DFT results

Tantalum substituting for hafnium (Ta_Hf) (next to 9 Hf, 1 Mo and 4 Pd) in Hf4MoPd [P4/mmm] (1 in every 16 substituted) was studied in r2SCAN+SOC (remark: doubtful: it includes the strain energy of another functional's geometry), where its substitutional energy equals 0.50 eV.
Within DFT (r2SCAN), a (110)-oriented SnGe2 surface [Imma] (slab thickness 6.0 Å, H-passivated) is found to have a γ (relative to bulk and molecular H2) of 0.379 J/m^2.
Within r2SCAN+rVV10, Rb5SrK2Zn4Ge4 [P1] (closely spaced impurity pair) is found to have a largest on-site spin moment of 0.000 μB.
A (10-10)-oriented slab of Ca3PtAl3Sn2 (around 12 Å in thickness, indices relative to the ordered structure's axes, outermost Ca exchanged for Sr) was studied in DFT (LDA), where its near-Fermi-level density of states (DOS, window half-width ≈ 0.2 eV) equals 0.494 states/eV per atom.
Within HISS, cobalt substituting for iron (Co_Fe) in Zr4FeNi [I422] (1 in every 4 substituted) is found to have a near-Fermi-level density of states (DOS, window half-width ≈ 0.4 eV) of 0.608 states/eV per atom.
a (001)-oriented Zr2NiCu surface [P21/m] (17.8 Å thick film) was studied in DFT-PBEsol, where its work function Φ equals 3.18 eV.
Within DFT (LDA), a neutral vacant phosphorus site (Va_P) (site 6 of 6) in In3GaAl2P6 [Pm] (calculated in a cell of 24 atoms) (remark: doubtful) is found to have a net spin magnetic moment per cell of 0.000 μB and a largest on-site spin moment of 0.000 μB.
A neutral vacant oxygen site (Va_O) (next to 1 Bi, 1 In and 1 Ru) in RuIn2BiO8 [Cmmm] (24-atom host supercell, chemical potentials taken from the elemental phases) was studied in DFT-PBEsol (remark: doubtful), where its formation energy E_f equals 2.14 eV.
Within DFT (r2SCAN), a neutral vacant gallium site (Va_Ga) (site 2 of 3) in InGa5As6 [P-4m2] (24-atom host supercell, chemical potentials taken from the elemental phases) is found to have a formation energy E_f of 3.82 eV.
Within hybrid DFT (HSE06), a (110)-oriented Ti5Te4 surface [I4/m] (7.1 Å thick film) is found to have a calculated band-gap energy of 0.00 eV.
Within DFT (LDA), the (001) facet of Fe (iron) [Fm-3m] (10.2 Å thick film) (remark: doubtful) is found to have a near-Fermi-level density of states (DOS, window half-width ≈ 0.2 eV) of 1.417 states/eV per atom, a spin polarization ratio near the Fermi energy of -17.39 % and a largest on-site spin moment of 2.440 μB.
a (110)-oriented TiTaIn2 surface [P4/mmm] (6.2 Å thick film) was studied in DFT-PBEsol, where its surface energy equals 1.51 J/m^2.